Task: estimate the WC result for AlO<sub>3</sub>Ti (space group Pnma) (remark: doubtful: it includes the strain energy of another functional's geometry).
Answer: mixing enthalpy with respect to Pbcn Al<sub>2</sub>O<sub>3</sub> and Pbcn Ti<sub>2</sub>O<sub>3</sub> 61.40 meV/atom

Task: estimate the HSEsol result for the (001) facet of Ca<sub>2</sub>Na<sub>3</sub>O<sub>6</sub>Ta (space group Fddd) (t<sub>film</sub> = 4.9 Å).
Answer: IP 4.3 eV

Q: What does PET-OMat-S (machine-learned potential) give for Sr2FeNbO6 (space group P21/c) (remark: not the ground state; doubtful)?
A: The frequency of the lowest Γ-point optical mode (negative values denote imaginary frequencies) is 22.56 cm^-1.

Q: What does DFT-PBEsol give for MnCu3Al6 (space group P3m1)?
A: The frequency of the lowest Γ-point optical mode (negative values denote imaginary frequencies) is 92.80 cm^-1.

Task: estimate the MACE-MPA-0 (machine-learned potential) result for Al<sub>2</sub>CFe<sub>2</sub>La<sub>2</sub> (space group C2/m) (remark: doubtful: it relaxed to a cell whose proportions differ from the given one's by over 8%).
Answer: E<sub>form</sub> -0.3 eV/atom

Q: What does MS1 give for a Cd atom occupying a Mn lattice site (Cd<sub>Mn</sub>) in AlB2-type manganese diboride (space group P6/mmm) (sublattice concentration 1/8)?
A: The electronic density of states near the Fermi level (within about 0.4 eV) is 0.212 states/eV per atom, the spin polarization near the Fermi level is -3.68 %, the total magnetic moment per cell is 4.425 μB and the maximum local spin moment is 3.419 μB.

Task: estimate the MGGAC result for CrIr<sub>4</sub>Zn<sub>4</sub> (space group Cm).
Answer: electronic density of states near the Fermi level (within about 0.4 eV) 0.631 states/eV per atom, spin polarization near the Fermi level 34.82 % and maximum local spin moment 2.878 μB

Task: estimate the DFT-PBEsol result for a (10-11) film of Co<sub>6</sub>V<sub>7</sub> (approximately 8 Å thick, with Ni on the outermost Co sites) (remark: doubtful: the cells may differ in a second way, such as a distortion that only some of them made, so their differences needn't come from the stated change).
Answer: E<sub>vac</sub> − E<sub>F</sub> 4.3 eV

Task: estimate the WC result for Ga<sub>2</sub>Pd<sub>2</sub>ScY (space group P-3m1) (remark: doubtful: it includes the strain energy of another functional's geometry).
Answer: E<sub>form</sub> -0.9 eV/atom

Task: estimate the vdW-DF3-opt1 result for the (001) facet of Ca<sub>5</sub>Pt<sub>2</sub> (space group C2/c) (t<sub>film</sub> = 11.2 Å).
Answer: electronic density of states near the Fermi level (within about 0.2 eV) 0.495 states/eV per atom

Q: What does DFT-PBEsol give for a Ta atom occupying a Sc lattice site (Ta<sub>Sc</sub>) (14-fold site) in NiPt<sub>2</sub>Sc<sub>4</sub>Zn (space group R-3m) (sublattice concentration 1/16)?
A: The substitution energy E<sub>sub</sub> is 1.4 eV.

Task: estimate the DFT-PBEsol result for the (11-20) facet of Co<sub>2</sub>Fe<sub>2</sub>Ni (space group R3m) (t<sub>film</sub> = 7.4 Å).
Answer: net spin moment 1.9 μB/atom